Computed values

DFT-LDA gives the (001) surface of Ge [P42/mnm] (10.0 Å film, hydrogen-capped) an ionization potential of 5.09 eV.

HSE12s gives a (100)-oriented surface of tetragonal In1 Te1 Zr1 [I4/mmm] (6.0 Å film) a work function of 4.18 eV.